Computed values

* hexagonal La2O3 (P-3m1), Hf on La's site next to interstitial H, charge -1, spin 1/2, about Cs symmetry, nucleus: La with 7 O at 2.32 to 2.79 Å, 3.86 Å from the atom with the most spin, mean of 2 alike: r²SCAN on HSE06 geometries (remark: hardly checked against measurements for such a metal; a lower, rearranged state exists; the cell is far too small for this state; the orbital term is left out, and may be large; the isotropic part lacks core polarization) ¹³⁹La Fermi contact hyperfine coupling 19.7 MHz, lanthanum-139 axial hyperfine parameter b (with A∥ = a + 2b) -0.40 MHz